Si(111), with one H on each top Si atom, then modified (added HCl: 1.7 per nm²), recoil ejection of H from the surface, kick along the outward normal to the H atom, which has 1 H-Si bond to the surface and is outermost, 1.15 nm² cell at 0 K, one trajectory after a recoil of 4.131 eV / r2SCAN molecular dynamics / maximum restoring force on the H atom: 2.76 eV/Å / height of the H atom above its initial position when the force peaks: 0.80 Å / polar emission angle as the H comes clear of the surface: 45 deg / parallel kinetic energy E_∥ of H on clearing the surface: 0.21 eV / total kinetic energy of the slab atoms at the moment the H comes clear: 0.04 eV / Δr_max of the slab atoms as the ejected H comes clear: 0.20 Å